Computed values

At the r²SCAN+rVV10 level, an In atom (bonded to 2 O of the surface) of the adsorbed product of the step O-H* + InCp → O-In* + CpH on hydroxylated wz-ZnO(0001) (5.6 μ-OH nm⁻²) (adsorbate coverage of 0.92 per nm²) (remark: the slab has an unscreened polarization field; the product may have lower forms) shows a shortest In–O bond length to the surface of 2.10 Å, a maximum bond length r_max(In–O_surf) of 2.26 Å and a height h above the top non-H atom of the adsorbate-free slab of 1.7 Å.